First-principles data

Q: What does r2SCAN+rVV10 give for a Cl atom (bonded to Ta; Cl-Ta 2.32 Å; one of 2 alike) of intact adsorbed TaCl5 on hydroxylated monoclinic HfO2(-111), with 2.3 terminal OH and 2.3 bridging OH per nm² (coverage 0.76 per nm²) (remark: a bond of the surface opens)?
A: The Δz above the uppermost heavy atom of the adsorbate-free surface is 1.6 Å.

Task: estimate the rev-vdW-DF2 result for AlI* → Al* + I* on Mo(111) (remark: this method puts whole depositions too far uphill).
Answer: reaction energy with each species adsorbed separately -0.70 eV

Q: What does r2SCAN+rVV10//rev-vdW-DF2 give for the surface reaction CH3CC_ads → CH3C_ads + C_ads over Ir(111) (remark: the same calculation in rev-vdW-DF2 missed its lab check; the saddle has no imaginary mode on a rigid slab; the barrier may be too low, as DFT didn't follow the whole path)?
A: The E_a from the adsorbed reactant is 0.73 eV.

Q: What does CCSD(T)-corrected RPA+rSE//r2SCAN+rVV10 give for HBr adsorbed on amorphous SiO2 with 4.1 OH per nm² (coverage 0.69 per nm², intact) (remark: not checked against measurements; one small patch, and a learned potential made the glass; the surface is metastable, as it has a lower form)?
A: The adsorption energy E_ads (negative = exothermic) is -0.34 eV.

Q: What does ωB97M-V//ωB97X-D3(BJ) give for loss of H⁻ from gaseous WH2F3⁻ to give WHF3 (remark: not checked against measurements; a ground state's spin is unsure; spin-contaminated)?
A: The dissociation energy D_0 is 3.58 eV.

Task: estimate the rev-vdW-DF2 result for solid Ta(NtBu)(NMe2)3 (molecular crystal, space group R-3, 2 formula units per primitive cell, hypothetical packing copied from the Nb analogue, an ordered model of a disordered crystal) (remark: this method missed its lab check on differences between like compounds; melting and decomposition are ignored; this method overstates metal-organics' vapor pressures, on average over tenfold; this functional's sublimation energies depend on the pseudopotentials).
Answer: log₁₀(P_sat/Pa) at 25 °C -0.6, log₁₀(P_sat/Pa) at 75 °C 1.9, log₁₀(P_sat/Pa) at 125 °C 3.7 and T_sub at a vapor pressure of 1 Torr 354 K

Q: What does rev-vdW-DF2 on r2SCAN+rVV10 geometries give for one CO molecule in non-crystalline SiOCN with 11 atom % H (represented by Si40O40N18C10H14) (at one cell's bottleneck, in a ring of 9 Si, 2 C, 4 N and 3 O atoms, centred 1.94 Å from the nearest atom of the undisturbed glass, closest contact C to H 2.32 Å) (remark: not checked against measurements; the glass is a bond-switching model; for the intact gas, which may also react with the glass)?
A: The permeation activation energy E_P (maximum along the most favorable pathway through the glass, measured from the free gas) is 1.10 eV and the percolation barrier for diffusion through the glass, measured from the deepest site is 1.49 eV.

Q: What does r2SCAN + harmonic transition-state theory give for He migration by the interstitial mechanism in Cu [Fm-3m] (remark: not checked against measurements; rough, as the barrier is comparable to kT; most of the impurity would be trapped at vacancies, so a measured diffusivity would be lower)?
A: The log10 of the diffusion coefficient in m²/s at 100 °C is -7.6, the log10 of the diffusion coefficient in m²/s at 400 °C is -7.2, the log10 of the diffusion coefficient in m²/s at 800 °C is -7.0, the activation energy for diffusion from the Arrhenius slope at 400 °C is 0.07 eV and the log10 of the diffusion pre-exponential factor D_0 (m²/s) at 400 °C is -6.7.

Task: estimate the ωB97M-V//ωB97X-D3(BJ) result for gaseous Rh(hfac)(CO)2 (name: dicarbonyl(hexafluoroacetylacetonato)rhodium).
Answer: C 2p contribution to the orbital occupied by the extra electron at the optimized anion geometry 60 %, O 2p contribution to the orbital occupied by the extra electron at the optimized anion geometry 30 %, F 2p contribution to the orbital occupied by the extra electron at the optimized anion geometry 4 % and RMS radius of the excess-electron orbital in the relaxed anion 2.0 Å

Task: estimate the rev-vdW-DF2//r2SCAN+rVV10 result for the reaction [C2H3O2]* + Ru(EtCp)2 → EtCp* + [C2H3O2]Ru(EtCp)* (Ru(EtCp)2 = bis(ethylcyclopentadienyl)ruthenium) at a full inhibitor layer of acetic acid (bound by AcOH → C2H3O2* + ½ H2; 7.4 per nm²) on clean tungsten (110) surface (1.48 nm² cell) (remark: not checked against measurements; from a constrained structure, not a true saddle).
Answer: transition-state energy relative to the separated reactants 9.26 eV and activation energy from the adsorbed state 9.77 eV

Task: estimate the LAK on r2SCAN geometries result for the 6 Zn atoms in amorphous In-Ga-Zn oxide (In:Ga:Zn = 10:1:1) (defect-free, quenched sample 2) (remark: such values missed their lab check; a learned potential made the glass).
Answer: mean absolute ⁶⁷Zn NQCC (C_Q) over all Zn nuclei 24.0 MHz and mean absolute value of C_Q (e²qQ/h) for ⁶⁷Zn in the 4 ZnO4 polyhedra 24.1 MHz

Task: estimate the ωB97M-V/SMD//B3LYP-D4 result for Si–C bond cleavage in the SiC or SiCO cluster model Si(OH)3-CH2SiH3 by OH⁻ in aqueous solution (1 further explicit water, etchant at 1 mol/L, associative path) (remark: this method missed its lab check; with so few waters the separated reactants lie too high, so the etchant seems too reactive).
Answer: electronic energy of the pre-reaction complex with respect to the separated reactants -79.5 kJ mol⁻¹, TS1 electronic energy relative to infinitely separated reactants (Si-O bond forming, H transferring) -32.3 kJ mol⁻¹, E_el(adduct intermediate) − E_el(separated reactants) -60.5 kJ mol⁻¹, electronic energy of TS2 (Si-C bond cleavage and H transfer) relative to the separated reactants 17.5 kJ mol⁻¹ and electronic energy of the post-reaction complex with respect to the separated reactants -152.4 kJ mol⁻¹